Within HSE06, the (11-20) surface of Ge6SiC (space group R3m) (3.8 Å film) (remark: doubtful: it includes the strain energy of another functional's geometry) is found to have a surface energy of 0.63 J/m². Within EAM (force field), Au2Ag3(001) surface (space group C2/m) (13.6 Å film) is found to have a surface energy of 1.13 J/m². Within LDA, the (010) surface of SnGeSeTe (space group R3m) (8.3 Å film) (remark: doubtful: it includes the strain energy of another functional's geometry) is found to have a surface energy of 0.40 J/m². Sc2N(001) surface (space group I41/amd) (11.8 Å film) was studied in PET-OMAD-S (machine-learned potential), where its surface energy equals 1.19 J/m². Within r2SCAN, the (100) surface of Y6BS5 (space group C2/m) (9.4 Å film) is found to have a surface energy of 1.34 J/m². rocksalt lead monotelluride(110) surface (13.7 Å film) was studied in LDA (remark: doubtful: it includes the strain energy of another functional's geometry), where its surface energy equals 0.42 J/m². Sr4Mg3Ag(110) surface (space group P4/mmm) (5.7 Å film) was studied in LDA (remark: doubtful: it includes the strain energy of another functional's geometry), where its surface energy equals 0.73 J/m². Within PBEsol, TiHf2NbC4(11-20) surface (space group R3m) (8.0 Å film) is found to have a surface energy of 3.69 J/m². cobalt arsenide sulfide(010) surface (space group Pmn21) (18.1 Å film) was studied in r2SCAN, where its surface energy equals 1.87 J/m². Within r2SCAN, TiMoAl2(010) surface (space group Imm2) (8.4 Å film) is found to have a surface energy of 1.99 J/m². Within PET-MAD-S 1.6 (machine-learned potential), the (100) surface of Mg4CuZn (space group I422) (13.1 Å film) is found to have a surface energy of 1.09 J/m². ilmenite-type calcium metastannate(10-11) surface (13.6 Å film) was studied in LDA (remark: doubtful: it includes the strain energy of another functional's geometry), where its surface energy equals 1.57 J/m².